First-principles data

compound, symmetry, system, theory, result
AuSnSb, R3, -, MACE-MPA-0 (machine-learned potential), cell volume per atom 26.2 Å³/atom
Y2H2ClI3, P3m1, "neutral H vacancy (site 1 of 2), 32-atom cell", rVV10, total spin magnetic moment of the cell 1 μ_B; largest local spin magnetic moment μ_spin 0.087 μ_B